DFT results

formula, case, method, remark, result
cubic BN, "complex formed by N-site C and a N monovacancy, lowest-energy structure on the migration pathway", GGA-PBEsol, not checked against measurements, defect relaxation volume for q = 0 0.7 Å3
low quartz (SiO₂), "complex formed by Si-site Al and Si-site C, most stable configuration of each charge state", r²SCAN, not checked against measurements, defect relaxation volume for q = 0 1.4 Å3
GaAs, "complex formed by Ga-site Cu and a Ga-on-As antisite, most stable configuration of each charge state", r²SCAN, -, "relaxation volume in charge state -1 with the Fermi level at the valence band maximum -2.7 Å3; charge-state -1 relaxation volume, Fermi level pinned to the conduction band edge -20.4 Å3; minimum dE_f/dε over defect orientations for biaxial tensile strain in the (001) plane, q = -1, EF at the VBM -11 meV/%; biaxial strain coefficient of the defect formation energy ((001) plane, tensile positive), highest value over all orientations, charge state -1, Fermi energy at the valence-band edge 26 meV/%; minimum ∂E_form/∂ε over orientations, uniaxial tension along [110] with lateral relaxation, charge state -1, Fermi level at Ev -64 meV/%; maximum strain derivative of the defect formation energy over orientations, uniaxial tension along [110], charge state -1, Fermi level at the VBM 53 meV/%"
Si, "complex formed by a Bi substitutional and an In substitutional, most stable configuration of each charge state", r²SCAN, -, "defect relaxation volume for q = 0 26.2 Å3; dE_f/dε for biaxial strain in the (001) plane, tension positive, q = 0 -201 meV/%; strain sensitivity of the defect formation energy under [110] uniaxial tensile stress, signed minimum over orientations (q = 0) -100 meV/%; rate of change of the formation energy with uniaxial-stress tensile strain along [110], q = 0, highest value over orientations -88 meV/%"